Task: estimate the r²SCAN+U result for Rb3CoO3 [P63/m].
Answer: electron effective mass in the ab plane 0.53 m₀ and m<sub>e</sub>* along c 0.75 m₀

Task: estimate the r²SCAN+rVV10 result for triclinic C<sub>7</sub>H<sub>13</sub>Cl<sub>2</sub>N<sub>3</sub>OPt [P-1].
Answer: electron effective mass along a direction 21° from [101] 2.8 m₀ and electron effective mass along a direction 2° from [10−1] 5.3 m₀

Task: estimate the r²SCAN result for orthorhombic SnSbO<sub>2</sub>Br [Cmcm].
Answer: m<sub>e</sub>* along c 0.27 m₀, a-axis electron effective mass 0.31 m₀ and electron mass parallel to the b-axis 0.60 m₀

Q: What does r²SCAN+rVV10 give for Cs5CuO2Se [P4/mmm]?
A: The electron effective mass in the ab plane is 0.99 m₀ and the m<sub>e</sub>* along c is 0.49 m₀.